{"formula": "AgCu2In", "sg": "P4/mmm", "xc": "GGA-PBE", "remark": "without LO-TO splitting", "highest Γ-point phonon frequency [cm-1]": 176}
{"formula": "full-Heusler TaFe2Al", "sg": "#225", "xc": "PET-OMat-S (machine-learned potential)", "remark": "without LO-TO splitting", "highest Γ-point phonon frequency [cm-1]": 336}